When CuCdAlS3 [No. 8] is calculated with SevenNet-l3i5 (machine-learned potential) (remark: without LO-TO splitting), the highest Γ-point phonon frequency is 434 cm-1. We ran r2SCAN on Ta3Cu2Al4 [No. 12] and found that its electronic density of states near the Fermi level (within about 0.2 eV) is 0.528 states/eV per atom.